Q: What does r2SCAN+rVV10 give for BiSe2 (space group C2/m, #12) (at T = 600 K)?
A: The cubic-to-harmonic force ratio in percent at classical thermal displacements is 29, the four-phonon share of heat-carrying phonon scattering in per cent is 18 and the Wigner coherence term as a percentage of total κ_L is 14.

Q: What does r²SCAN give for MgScGaO4 (space group Imma, #74) (at T = 600 K)?
A: The cubic-to-harmonic force ratio in percent at classical thermal displacements is 23, the four-phonon share of heat-carrying phonon scattering in per cent is 7 and the Wigner coherence term as a percentage of total κ_L is 6.

Q: What does r²SCAN give for CaTm2S4 (space group Pnma, #62) (at T = 600 K)?
A: The cubic-to-harmonic force ratio in percent at classical thermal displacements is 25, the four-phonon share of heat-carrying phonon scattering in per cent is 8 and the Wigner coherence term as a percentage of total κ_L is 13.

Q: What does r²SCAN give for Sr2CeO4 (space group Pbam, #55) (at T = 600 K)?
A: The cubic-to-harmonic force ratio in percent at classical thermal displacements is 22, the four-phonon share of heat-carrying phonon scattering in per cent is 11 and the Wigner coherence term as a percentage of total κ_L is 13.

Task: estimate the r2SCAN+rVV10 result for Ag3TaTe4 (space group P-43m, #215) (at T = 300 K).
Answer: cubic-to-harmonic force ratio in percent at classical thermal displacements 21, four-phonon share of heat-carrying phonon scattering in per cent 32 and Wigner coherence term as a percentage of total κ_L 2

Q: What does r2SCAN+U give for Pb8MnSi6O21 (space group R-3c) (at 300 K)?
A: The cubic-to-harmonic force ratio in percent at classical thermal displacements is 15, the four-phonon share of heat-carrying phonon scattering in per cent is 19 and the Wigner coherence term as a percentage of total κ_L is 60.

Q: What does r²SCAN give for ordered Mg0.25Zn0.75O (space group Pmn21, #31) (at T = 300 K)?
A: The cubic-to-harmonic force ratio in percent at classical thermal displacements is 21, the four-phonon share of heat-carrying phonon scattering in per cent is 8 and the Wigner coherence term as a percentage of total κ_L is 1.

Task: estimate the r2SCAN+U result for SrMn3(PO4)3 (space group Imma, #74) (at T = 600 K).
Answer: cubic-to-harmonic force ratio in percent at classical thermal displacements 20, four-phonon share of heat-carrying phonon scattering in per cent 13 and Wigner coherence term as a percentage of total κ_L 28

Task: estimate the r²SCAN result for CaMn2P2 (space group P-3m1, #164) (at T = 600 K).
Answer: cubic-to-harmonic force ratio in percent at classical thermal displacements 26, four-phonon share of heat-carrying phonon scattering in per cent 8 and Wigner coherence term as a percentage of total κ_L 3

Q: What does r2SCAN+U give for LuMoO4 (space group C2/c, #15) (at T = 300 K)?
A: The cubic-to-harmonic force ratio in percent at classical thermal displacements is 15, the four-phonon share of heat-carrying phonon scattering in per cent is 4 and the Wigner coherence term as a percentage of total κ_L is 5.

Q: What does r2SCAN+U give for CaTaWO6 (space group P42nm, #102) (at T = 300 K)?
A: The cubic-to-harmonic force ratio in percent at classical thermal displacements is 14, the four-phonon share of heat-carrying phonon scattering in per cent is 7 and the Wigner coherence term as a percentage of total κ_L is 7.

Q: What does r2SCAN+U give for GeV2O6 (space group P-1, #2) (at T = 300 K)?
A: The cubic-to-harmonic force ratio in percent at classical thermal displacements is 14, the four-phonon share of heat-carrying phonon scattering in per cent is 4 and the Wigner coherence term as a percentage of total κ_L is 3.